Calculated properties

* a regular Ge-Ge bond with added F near the interface of nitrided GeO2 on Ge(001), 1.1 Å into the Ge from interface 2: DFT (r2SCAN) (remark: one site in one model; the passivant doesn't stay bonded at the defect; the same calculation in HSE06 missed its lab check) transition level above valence band of Ge (+1/-1) 0.16 eV